First-principles data

clean TiN(100) surface, surface Ti atom (bonded to 5 N, and to N of the adsorbate; level with the adsorbate-free surface's top heavy atom; one of 3 alike) beside intact adsorbed Hf(NEtMe)4, coverage 0.56 per nm² | r²SCAN+rVV10 | smallest bonded Ti–N distance 2.10 Å | longest Ti–N bond 2.17 Å | distance from surface Ti to the bonded N atom of the adsorbate 2.38 Å